Compound	Symmetry	System	Method	Remark	Result
LaLuAl₂O₆	P3̄m1	-	PET-OMat-S (machine-learned potential)	-	volume 12.5 Å³ per atom
Pb4SSe2Te	F222	-	DFT (r2SCAN)	-	longest S–neighbour distance in the first coordination sphere 3.122 Å
Fe₃Ni₅	P4/mmm	-	DFT (r2SCAN)	-	net magnetic moment μ 1.49 Bohr magnetons per atom
TaW₂Cu	Fm3̄m	-	DFT (r2SCAN)	-	average DOS within approximately ±0.2 eV of the Fermi level 0.800 states/eV per atom
Hf₂Cu₂AlSiAs₂	P4̄m2	-	PET-OMat-S (machine-learned potential)	-	Hill shear modulus 53.46 GPa; Hill Young's modulus EH 139.6 GPa; second-order elastic constant C11 188.3 GPa; second-order elastic constant C12 110.1 GPa; second-order elastic constant C13 87.07 GPa; second-order elastic constant C33 148.4 GPa
Co₅PdNi₂	R3m	-	SevenNet-l3i5 (machine-learned potential)	without LO-TO splitting	highest optical phonon frequency at Γ 332 1/cm
ZrSeS	P4̄m2	+1% [100] uniaxial strain	DFT (PBEsol)	-	volume 24.0 Å³ per atom
C₁₀Br₈	P2₁/c	-	PBEsol+D3(BJ)	-	electron band mass 1.78 m0
CuAlSe₂	Pmn2₁	-	SG4	-	formation energy per atom -0.48 eV per atom
Co₄Ga₃Pb	P4/mmm	-	DFT (r2SCAN)	-	average DOS within approximately ±0.2 eV of the Fermi level 0.467 states/eV per atom; near-EF spin polarization -15.45 %; highest spin moment of any atom 0.868 Bohr magnetons
KRbU₂O₆	Fm3̄m	-	MACE-MPA-0 (machine-learned potential)	-	volume 16.4 Å³ per atom
C₄H₈N₂O₂Se	P1̄	at 3 GPa	OFR2	-	theoretical Eg 2.23 eV
Co₁₂PdRu₃	P6̄m2	-	DFT (r2SCAN)	-	average DOS within approximately ±0.4 eV of the Fermi level 0.912 states/eV per atom; near-EF spin polarization -38.20 %; highest spin moment of any atom 1.950 Bohr magnetons
Al₃PO₇	R3m	-	DFT (PBEsol)	-	formation energy per atom -2.90 eV per atom
ZrSn₂PtSe₈	P2/m	at 4 GPa	HSE06+D3	-	theoretical Eg 0.47 eV
Fe₂CoNi₈	C2/m	-	EAM (force field)	-	bulk modulus 166 GPa
VSn₃Se₈	P3̄m1	ε_biax = -1.5% in the (0001) plane	rev-vdW-DF2	-	strain component in the direction normal to (0001) 1.647 %
CaPbSn₂O₆	Pmm2	-	DFT (r2SCAN)	-	volume 13.5 Å³ per atom
ScNi₂Cd	Fm3̄m	cell parameters taken from ScPd₂Cd	revTPSS	-	theoretical Eg 0.00 eV
Mo₈Cr	I4/mmm	ε_biax = +2% in the (001) plane	HSE12s	-	theoretical Eg 0.00 eV
Sr₂Ca₂SbBiSe	I4mm	-	DFT (PBEsol)	-	formation energy per atom -1.20 eV per atom
Cd7STe6	I-4m2	on the lattice of Hg7STe6	DFT (PBEsol)	-	electron band mass 0.05 m0
VMnIrNi	Pmmm	-	DFT (PBEsol)	doubtful	volume 12.0 Å³ per atom
Sr₃PtIn₃Sn₂	P6̄2m	-	PET-OMat-S (machine-learned potential)	-	formation energy per atom -0.61 eV per atom
HgGe₂SnS₄	Cmmm	-	DFT (r2SCAN)	-	average DOS within approximately ±0.2 eV of the Fermi level 0.139 states/eV per atom
MgHg₂Te₃	Cc	-	revTPSS	doubtful: it includes the strain energy of another functional's geometry	formation energy per atom -0.36 eV per atom
Zr2WReS8	Pmm2	-	rev-vdW-DF2	-	volume 19.7 Å³ per atom
InTe₂	P3̄m1	-	rVV10	-	formation energy per atom -0.14 eV per atom
W₃MoCu₂Co₁₀	P4/mmm	at 7.5 GPa	v2-sregTM	-	theoretical Eg 0.00 eV
Mg₂InAl₂	P2/m	-	DFT (PBEsol)	without LO-TO splitting	highest optical phonon frequency at Γ 340 1/cm
Ti₃Ag	Pm3̄m	-	EAM (force field)	-	wavenumber of the lowest-lying optical phonon at the Brillouin zone centre (negative if imaginary) 142.7 1/cm
Ti₅Nb	P6/mmm	-	MACE-MPA-0 (machine-learned potential)	-	wavenumber of the lowest-lying optical phonon at the Brillouin zone centre (negative if imaginary) 25.39 1/cm